Calculated properties

With PBE, we obtain for Al3 Co1(111) (Pm-3m) (8.6-Å-thick slab) a density of states N(E) averaged over approximately EF ± 0.2 eV of 0.545 states/eV per atom.

Calculations on a (010)-oriented film of ordered Sc0.5In0.5N (~9 Å thick) with PBEsol yield a conduction band minimum below the vacuum level of 2.79 eV.

With PBE, we obtain for ordered Al0.6Ga0.4P (I-4m2) an E_f of -0.55 eV per atom.

With PBE, we obtain for the (110) surface of RuNiCu (I4mm) (9.1 Å film) a density of states N(E) averaged over approximately EF ± 0.2 eV of 1.472 states/eV per atom.

With PBE, we obtain for Au3 Na2 (Immm) an a of 4.796 Å, a cell length b of 5.542 Å, a c of 8.715 Å, a density of 9.132 g cm⁻³, an average nearest-neighbor distance of 2.857 Å and a smallest interatomic separation of 2.692 Å.

With PET-OMAD-S (machine-learned potential), we obtain for hexagonal close-packed Pd(0001) (18.5-Å-thick slab) a surface energy γ of 1.45 J/m^2. In experiments on Pd (fcc, Fm-3m), the mean surface energy is 2.1 J/m².

Calculations on ordered Si1.5Sn0.5C (P3m1) with PBEsol (remark: doubtful: it includes the strain energy of another functional's geometry) yield an E_f of 0.53 eV per atom.

With PBEsol, we obtain for the N_O defect (next to 3 Ga) in Al1 Ga1 O3 (Cm) (5.56% N doping) a M_tot per cell of 1 μB and a maximum local spin moment of 0.548 μB.

Calculations on Au2 Br3 Cs2 I3 (Fmm2) with PBE yield a density of 5.172 g cm⁻³, an average nearest-neighbor distance of 2.890 Å, an a of 11.71 Å, a cell length b of 12.00 Å and a c of 11.70 Å.

Calculations on RuRhAl2 (P4/mmm) with r²SCAN yield an E_f of -1.00 eV per atom.

Calculations on a (110)-oriented film of Ni1 W1 (~9 Å thick) with PBEsol yield a density of states N(E) averaged over approximately EF ± 0.2 eV of 0.901 states/eV per atom.

Calculations on O2 Zr1(100) (Pca21) (5.3-Å-thick slab) with PBE yield a conduction band minimum below the vacuum level of 3.58 eV. Experimentally, O2 Zr1 (phase not stated) has an electron affinity of 2.5 eV.

Calculations on the Ga_In defect in In1 N4 Sc1 Zr2 (R3m) (1 out of 4) with r²SCAN yield a substitutional energy of -0.19 eV.

With HSEsol, we obtain for Cd2 Hg3 Te6 Zn1 (P3m1) (remark: doubtful) a calculated widest gap in the density of states around EF of 0.329 eV.

With RPBE, we obtain for the N_O defect (next to 1 Al, 1 Cd and 2 In) in Al1 Cd1 In1 O4 (Imma) (1 out of 16) a M_tot per cell of 1 μB and a maximum local spin moment of 0.608 μB.

With PBE+D3(BJ), we obtain for the (110) surface of NaTl (Pm-3m) (16.3 Å film) a density of states N(E) averaged over approximately EF ± 0.2 eV of 0.537 states/eV per atom.

Calculations on the (0001) surface of α-quartz GeO2 (P3221) (7.7 Å film) with HSE06 yield a calculated band gap of 4.22 eV. As measured, bulk GeO2 (hexagonal, quartz type, P3121) has a band gap of 6.6 eV.

With r²SCAN, we obtain for a nanosheet of Bi2 Sb4 Se3 Te6 (C2/m) (1 ML) a calculated Eg^dir of 1.209 eV.

With LDA, we obtain for Co1 Ni2 Si2 Ti1(010) (Pmc21) (6.8-Å-thick slab) a density of states N(E) averaged over approximately EF ± 0.2 eV of 0.828 states/eV per atom.

Calculations on the neutral Si_Sn defect (next to 1 Si and 3 Sn) in ordered Sn0.5Ge0.25Si0.25 (R3m) (28-atom cell, μi = μi(pure element)) with SevenNet-0 (machine-learned potential) yield an E_form of -0.27 eV.

With LAK, we obtain for the neutral V_Al defect in Al1 Ga1 O6 Sc2 (R3) (simulation box of 40 atoms) a M_tot per cell of 3 μB and a maximum local spin moment of 0.521 μB.

Calculations on wurtzite CdSe(10-10) (11.2-Å-thick slab) with PET-OMat-S (machine-learned potential) yield a surface energy γ of 0.23 J/m^2.

Calculations on the Ge_Si defect (site 2 of 2) in C6 Si5 Sn1 (P31m) (1 out of 15) with r²SCAN yield an a of 5.476 Å, a c of 5.185 Å, a ⟨dNN⟩ (dopant site, 4-fold coordination) of 1.990 Å and a relative change in volume per atom of 0.773 %.

Calculations on the neutral V_Ta defect (next to 3 S and 3 Se) in Mo2 S1 Se7 Ta2 (P3m1) (36-atom cell, μi = μi(pure element)) with r²SCAN (remark: doubtful: it includes the strain energy of another functional's geometry) yield an E_form of 4.11 eV.